{"formula": "pair of neutral Se and Mo atoms in vacuum", "case": "unrestricted formalism, lowest electronic state obtained", "xc": "scalar-relativistic r2SCAN", "twice the total spin projection (2S_z) at 0.35 Å": 0.00, "twice the total spin projection (2S_z) at 0.4 Å": 0.00, "twice the total spin projection (2S_z) at 0.45 Å": 2, "twice the total spin projection (2S_z) at 0.5 Å": 2, "twice the total spin projection (2S_z) at 0.6 Å": 0.00, "twice the total spin projection (2S_z) at 0.7 Å": 0.00}
{"formula": "an isolated pair of neutral V and Ir atoms", "case": "lowest electronic state found, spin-unrestricted", "xc": "scalar-relativistic MP2", "remark": "less sure, as one determinant describes the pair poorly; unlike r2SCAN's", "twice the total spin projection (2S_z) at 1.8 Å": 0.00}
{"formula": "pair of neutral Mo and Hg atoms in vacuum", "case": "unrestricted formalism, lowest electronic state obtained", "xc": "scalar-relativistic LDA", "remark": "unlike r2SCAN's", "twice the total spin projection (2S_z) at 0.9 Å": 2, "twice the total spin projection (2S_z) at 1.3 Å": 2, "twice the total spin projection (2S_z) at 1.8 Å": 4}
{"formula": "pair of neutral Fe and Cs atoms in vacuum", "case": "unrestricted formalism, lowest electronic state obtained", "xc": "scalar-relativistic PBE0", "remark": "unlike r2SCAN's", "twice the total spin projection (2S_z) at 1.8 Å": 3}
{"formula": "pair of neutral Hf and Ir atoms in vacuum", "case": "unrestricted formalism, lowest electronic state obtained", "xc": "scalar-relativistic ωB97M-V", "remark": "unlike r2SCAN's", "twice the total spin projection (2S_z) at 0.6 Å": 3, "twice the total spin projection (2S_z) at 0.9 Å": 1}
{"formula": "pair of neutral V and Cr atoms in vacuum", "case": "unrestricted formalism, lowest electronic state obtained", "xc": "scalar-relativistic CCSD(T)", "remark": "unlike r2SCAN's", "twice the total spin projection (2S_z) at 0.35 Å": 1}
{"formula": "an isolated pair of neutral Sn and Sb atoms", "case": "lowest electronic state found, spin-unrestricted", "xc": "scalar-relativistic r2SCAN", "twice the total spin projection (2S_z) at 0.8 Å": 3, "twice the total spin projection (2S_z) at 0.9 Å": 1, "twice the total spin projection (2S_z) at 1 Å": 1, "twice the total spin projection (2S_z) at 1.1 Å": 1, "twice the total spin projection (2S_z) at 1.2 Å": 1, "twice the total spin projection (2S_z) at 1.3 Å": 1}
{"formula": "an isolated pair of neutral Tc and Tl atoms", "case": "lowest electronic state found, spin-unrestricted", "xc": "scalar-relativistic Hartree-Fock", "remark": "unlike r2SCAN's", "twice the total spin projection (2S_z) at 1.6 Å": 4}
{"formula": "pair of neutral Br and Sn atoms in vacuum", "case": "unrestricted formalism, lowest electronic state obtained", "xc": "scalar-relativistic ωB97M-V", "remark": "unlike r2SCAN's", "twice the total spin projection (2S_z) at 0.3 Å": 1, "twice the total spin projection (2S_z) at 0.7 Å": 1}
{"formula": "pair of neutral Ti and In atoms in vacuum", "case": "unrestricted formalism, lowest electronic state obtained", "xc": "scalar-relativistic CCSD(T)", "remark": "unlike r2SCAN's", "twice the total spin projection (2S_z) at 2.4 Å": 3}
{"formula": "pair of neutral Sn and I atoms in vacuum", "case": "unrestricted formalism, lowest electronic state obtained", "xc": "scalar-relativistic r2SCAN", "twice the total spin projection (2S_z) at 1.5 Å": 1, "twice the total spin projection (2S_z) at 1.6 Å": 1, "twice the total spin projection (2S_z) at 1.8 Å": 1, "twice the total spin projection (2S_z) at 2 Å": 1, "twice the total spin projection (2S_z) at 2.2 Å": 1, "twice the total spin projection (2S_z) at 2.4 Å": 1}
{"formula": "pair of neutral Na and W atoms in vacuum", "case": "unrestricted formalism, lowest electronic state obtained", "xc": "scalar-relativistic CCSD(T)", "remark": "unlike r2SCAN's", "twice the total spin projection (2S_z) at 0.6 Å": 1, "twice the total spin projection (2S_z) at 1.1 Å": 1}
{"formula": "pair of neutral Mg and Sr atoms in vacuum", "case": "unrestricted formalism, lowest electronic state obtained", "xc": "scalar-relativistic r2SCAN", "twice the total spin projection (2S_z) at 1.5 Å": 2, "twice the total spin projection (2S_z) at 1.6 Å": 2, "twice the total spin projection (2S_z) at 1.8 Å": 2, "twice the total spin projection (2S_z) at 2 Å": 2, "twice the total spin projection (2S_z) at 2.2 Å": 2, "twice the total spin projection (2S_z) at 2.4 Å": 2}
{"formula": "pair of neutral Co and Sr atoms in vacuum", "case": "unrestricted formalism, lowest electronic state obtained", "xc": "scalar-relativistic CCSD(T)", "remark": "unlike r2SCAN's", "twice the total spin projection (2S_z) at 2.2 Å": 3}
{"formula": "an isolated pair of neutral Fe and Br atoms", "case": "lowest electronic state found, spin-unrestricted", "xc": "scalar-relativistic r2SCAN", "twice the total spin projection (2S_z) at 1.2 Å": 3, "twice the total spin projection (2S_z) at 1.3 Å": 3, "twice the total spin projection (2S_z) at 1.4 Å": 3, "twice the total spin projection (2S_z) at 1.5 Å": 3, "twice the total spin projection (2S_z) at 1.6 Å": 3, "twice the total spin projection (2S_z) at 1.8 Å": 3}
{"formula": "pair of neutral Cl and Rh atoms in vacuum", "case": "unrestricted formalism, lowest electronic state obtained", "xc": "scalar-relativistic Hartree-Fock", "remark": "unlike r2SCAN's", "twice the total spin projection (2S_z) at 0.35 Å": 0.00}
{"formula": "pair of neutral Ne and Co atoms in vacuum", "case": "unrestricted formalism, lowest electronic state obtained", "xc": "scalar-relativistic r2SCAN", "twice the total spin projection (2S_z) at 0.15 Å": 1, "twice the total spin projection (2S_z) at 0.2 Å": 1, "twice the total spin projection (2S_z) at 0.25 Å": 1, "twice the total spin projection (2S_z) at 0.3 Å": 1, "twice the total spin projection (2S_z) at 0.35 Å": 1, "twice the total spin projection (2S_z) at 0.4 Å": 1}
{"formula": "pair of neutral S and Te atoms in vacuum", "case": "unrestricted formalism, lowest electronic state obtained", "xc": "scalar-relativistic r2SCAN", "remark": "the basis may hold a barely bound electron too tightly", "twice the total spin projection (2S_z) at 0.4 Å": 0.00}
{"formula": "an isolated pair of neutral C and Co atoms", "case": "lowest electronic state found, spin-unrestricted", "xc": "scalar-relativistic Hartree-Fock", "remark": "unlike r2SCAN's", "twice the total spin projection (2S_z) at 0.25 Å": 3, "twice the total spin projection (2S_z) at 0.3 Å": 3, "twice the total spin projection (2S_z) at 1.2 Å": 3, "twice the total spin projection (2S_z) at 1.3 Å": 3}
{"formula": "pair of neutral Y and Ru atoms in vacuum", "case": "unrestricted formalism, lowest electronic state obtained", "xc": "scalar-relativistic Hartree-Fock", "remark": "unlike r2SCAN's", "twice the total spin projection (2S_z) at 0.4 Å": 3, "twice the total spin projection (2S_z) at 0.45 Å": 1, "twice the total spin projection (2S_z) at 0.5 Å": 3}
{"formula": "pair of neutral Be and Cd atoms in vacuum", "case": "unrestricted formalism, lowest electronic state obtained", "xc": "scalar-relativistic r2SCAN", "remark": "spin-contaminated, so the true ground state's may differ", "twice the total spin projection (2S_z) at 2 Å": 0.00}
{"formula": "pair of neutral Sr and Ba atoms in vacuum", "case": "unrestricted formalism, lowest electronic state obtained", "xc": "scalar-relativistic r2SCAN", "twice the total spin projection (2S_z) at 1.8 Å": 2, "twice the total spin projection (2S_z) at 2 Å": 2, "twice the total spin projection (2S_z) at 2.2 Å": 2, "twice the total spin projection (2S_z) at 2.4 Å": 2}
{"formula": "pair of neutral Mo and Ag atoms in vacuum", "case": "unrestricted formalism, lowest electronic state obtained", "xc": "scalar-relativistic r2SCAN", "twice the total spin projection (2S_z) at 0.3 Å": 3, "twice the total spin projection (2S_z) at 0.35 Å": 3, "twice the total spin projection (2S_z) at 0.4 Å": 1, "twice the total spin projection (2S_z) at 0.45 Å": 3, "twice the total spin projection (2S_z) at 0.5 Å": 5, "twice the total spin projection (2S_z) at 0.6 Å": 3}
{"formula": "pair of neutral Ne and Au atoms in vacuum", "case": "unrestricted formalism, lowest electronic state obtained", "xc": "scalar-relativistic r2SCAN", "twice the total spin projection (2S_z) at 0.6 Å": 1, "twice the total spin projection (2S_z) at 0.7 Å": 1, "twice the total spin projection (2S_z) at 0.8 Å": 1, "twice the total spin projection (2S_z) at 0.9 Å": 1, "twice the total spin projection (2S_z) at 1 Å": 1, "twice the total spin projection (2S_z) at 1.1 Å": 1}
{"formula": "pair of neutral Al and Ta atoms in vacuum", "case": "unrestricted formalism, lowest electronic state obtained", "xc": "scalar-relativistic ωB97M-V", "remark": "unlike r2SCAN's", "twice the total spin projection (2S_z) at 1.6 Å": 0.00, "twice the total spin projection (2S_z) at 1.8 Å": 0.00, "twice the total spin projection (2S_z) at 2 Å": 0.00, "twice the total spin projection (2S_z) at 2.2 Å": 4, "twice the total spin projection (2S_z) at 2.4 Å": 4}
{"formula": "pair of neutral Al and Cs atoms in vacuum", "case": "unrestricted formalism, lowest electronic state obtained", "xc": "scalar-relativistic Hartree-Fock", "remark": "unlike r2SCAN's", "twice the total spin projection (2S_z) at 0.45 Å": 4}
{"formula": "pair of neutral P and Lu atoms in vacuum", "case": "unrestricted formalism, lowest electronic state obtained", "xc": "scalar-relativistic LDA", "remark": "unlike r2SCAN's", "twice the total spin projection (2S_z) at 1.2 Å": 0.00}
{"formula": "pair of neutral Br and Ag atoms in vacuum", "case": "unrestricted formalism, lowest electronic state obtained", "xc": "scalar-relativistic Hartree-Fock", "remark": "unlike r2SCAN's", "twice the total spin projection (2S_z) at 0.4 Å": 2, "twice the total spin projection (2S_z) at 0.7 Å": 2}
{"formula": "pair of neutral He and Pb atoms in vacuum", "case": "unrestricted formalism, lowest electronic state obtained", "xc": "scalar-relativistic r2SCAN", "twice the total spin projection (2S_z) at 0.35 Å": 2, "twice the total spin projection (2S_z) at 0.4 Å": 2, "twice the total spin projection (2S_z) at 0.45 Å": 2, "twice the total spin projection (2S_z) at 0.5 Å": 2, "twice the total spin projection (2S_z) at 0.6 Å": 2, "twice the total spin projection (2S_z) at 0.7 Å": 2}
{"formula": "an isolated pair of neutral Ar and Ca atoms", "case": "lowest electronic state found, spin-unrestricted", "xc": "scalar-relativistic r2SCAN", "twice the total spin projection (2S_z) at 0.25 Å": 2, "twice the total spin projection (2S_z) at 0.3 Å": 2, "twice the total spin projection (2S_z) at 0.35 Å": 0.00, "twice the total spin projection (2S_z) at 0.4 Å": 0.00, "twice the total spin projection (2S_z) at 0.45 Å": 0.00, "twice the total spin projection (2S_z) at 0.6 Å": 4}
{"formula": "an isolated pair of neutral Na and Mg atoms", "case": "lowest electronic state found, spin-unrestricted", "xc": "scalar-relativistic PBE0", "remark": "unlike r2SCAN's", "twice the total spin projection (2S_z) at 0.6 Å": 1}
{"formula": "Zr + Zr system (two neutral atoms in free space)", "case": "unrestricted formalism, lowest electronic state obtained", "xc": "scalar-relativistic PBE0", "remark": "the basis may hold a barely bound electron too tightly; unlike r2SCAN's", "twice the total spin projection (2S_z) at 0.35 Å": 2}